DFT results

Q: What does r2SCAN on r2SCAN+rVV10 geometries give for a surface Zr atom (bonded to 2 H and 6 O; 1.7 Å below the adsorbate-free surface's top heavy atom) beside intact adsorbed SiH3(NiPr2) on hydroxyl-covered monoclinic ZrO$_{2}$(-111) with a bridging OH density of 4.5 × 10¹⁴ cm⁻² (coverage 0.75 × 10¹⁴ cm⁻²) (remark: a bond of the surface opens)?
A: The atoms-in-molecules (AIM) charge on Zr in the ground state is 2.52 e and the Bader charge on Zr in the core-hole state, including the charge of the hole is 2.51 e.

Task: estimate the r2SCAN on r2SCAN+rVV10 geometries result for a Zr atom (bonded to 4 N, and to Ni and Si of the surface) of intact adsorbed Zr(NEtMe)4 on clean NiSi(010) slab (Miller indices referred to the Pnma cell with b shortest) (coverage 0.44 × 10¹⁴ cm⁻²) (remark: the thin slab distorts; the surface is metastable, as it has a lower form; partly dissociated, with a bond stretched by over 18%).
Answer: atoms-in-molecules (AIM) charge on Zr in the ground state 2.23 e, Bader charge on Zr in the core-hole state, including the charge of the hole 1.89 e and adsorbate Bader electron gain in the core-hole state (overstates charge transfer) 1.05

Task: estimate the r2SCAN on r2SCAN+rVV10 geometries result for a Zr atom (bonded to 3 N and 5 C, and to F of the surface) of intact adsorbed ZrCp(NMe2)3 on fluorinated (-111) surface of monoclinic HfO$_{2}$ with 18.3 F atoms per nm² (coverage 0.76 × 10¹⁴ cm⁻²) (remark: the surface is metastable, as it has a lower form; partly dissociated, with a bond stretched by over 18%; a bond of the surface opens).
Answer: atoms-in-molecules (AIM) charge on Zr in the ground state 2.26 e, Bader charge on Zr in the core-hole state, including the charge of the hole 2.14 e and adsorbate Bader electron gain in the core-hole state (overstates charge transfer) 0.11

Task: estimate the r2SCAN result for an added Zr atom in a-InGaZnO$_{4}$ (charge state q = +4, arithmetic mean over cells) (remark: a learned potential made the glass).
Answer: Bader charge of Zr at the highest-energy point of the migration path 2.65 e, net spin moment at the migration saddle point 0.0 μ_B, nearest-neighbour distance of Zr at the migration saddle point 1.97 Å and deformation energy of the glass at the diffusion transition state 10.57 eV

Task: estimate the r2SCAN on r2SCAN+rVV10 geometries result for a Zr atom (in C6H16N2Zr; bonded to 2 N, and to 3 O of the surface) of the adsorbed product of the step O-H* + O-Zr(NEtMe)3* → (O)2Zr(NEtMe)2* + HNEtMe (earlier: Zr(NEtMe)4 binds at O-H and loses NEtMe as HNEtMe) on hydroxylated (0001) slab of hexagonal La$_{2}$O$_{3}$ (OH coverage: 10.0 nm⁻²) (coverage 0.83 × 10¹⁴ cm⁻²) (remark: one of several forms of this termination; the surface is metastable, as it has a lower form; the product may have lower forms).
Answer: atoms-in-molecules (AIM) charge on Zr in the ground state 2.46 e

Task: estimate the r2SCAN result for Zr diffusion by exchange with a vacancy in NbSi$_{2}$ (P6$_{2}$22, no. 180) (replacing niobium, with a niobium-site vacancy as its partner).
Answer: net atomic charge of Zr from Bader analysis, lowest-energy state 1.36 e, m_Zr, lowest-energy state 0 μ_B, ΔV$_{rel}$ (ground state) 0.8 Å^3, shortest Zr-Si distance in the lowest-energy state 2.65 Å and shortest Zr-Nb distance in the lowest-energy state 3.23 Å

Q: What does r2SCAN on r2SCAN+rVV10 geometries give for a Zr atom (bonded to 4 N, and to 2 Ir of the surface) of intact adsorbed Zr(NEtMe)4 on bare Ir(111) (coverage 0.63 per nm²)?
A: The atoms-in-molecules (AIM) charge on Zr in the ground state is 2.27 e, the Bader charge on Zr in the core-hole state, including the charge of the hole is 2.06 e and the adsorbate Bader electron gain in the core-hole state (overstates charge transfer) is 0.87.

Task: estimate the r2SCAN on r2SCAN+rVV10 geometries result for a Zr atom (bonded to 4 Cl, and to 2 O of the surface) of intact adsorbed ZrCl4 on AlN(10-10) surface with every topmost Al capped by one OH and every topmost N by one H (coverage 1.08 × 10¹⁴ cm⁻²) (remark: the surface is metastable, as it has a lower form).
Answer: atoms-in-molecules (AIM) charge on Zr in the ground state 2.49 e, Bader charge on Zr in the core-hole state, including the charge of the hole 2.44 e and adsorbate Bader electron gain in the core-hole state (overstates charge transfer) 0.22

Q: What does r2SCAN give for W on Hf's site next to a vacancy of Zr in HfZrO4 (Pc) (polar orthorhombic phase, Hf and Zr in alternate (001) planes, charge 0, atom: Zr with 6 O at 1.98 to 2.30 Å, 3.4 Å from the defect)?
A: The QTAIM atomic charge of Zr in the ground state is 2.63 e and the change in Zr Bader charge relative to the perfect crystal is -0.04 e.

Q: What does r2SCAN give for a Mg–Zr defect pair (Mg$_{\mathrm{Sc}}$–Zr$_{\mathrm{Sc}}$) in cubic O$_{3}$Sc$_{2}$ (Ia-3, no. 206) (charge 0, on the Sc site with 6 O at 2.12 Å and the Sc site with 6 O at 2.08 to 2.16 Å, atom: Zr with 6 O at 2.05 to 2.15 Å, part of the defect)?
A: The QTAIM atomic charge of Zr in the ground state is 2.60 e.